| Crystal | Case | Theory | Remark | in-plane infrared intensity Ix + Iy per cell [km/mol] |
|---|---|---|---|---|
| α-cristobalite SiO2(101) with 4.9 single silanols per nm² | band of the bend of OH bonded to Si (mixed with the Si-O stretch of OH bonded to Si; motion of the slab's own bonds; the 2nd highest in wavenumber of 3 such; one mode per cell) at the reacting site before the step Hf-O-H* + ZrCl4 → Hf-O-ZrCl3* + HCl (earlier: HfCl4 binds at O-H and loses Cl as HCl, then H2O replaces the grafted group's Cl with OH, releasing HCl (three times)), 1.6 nm² cell | DFT (PBEsol) | not checked against measurements; rough, from few k-points | 88 |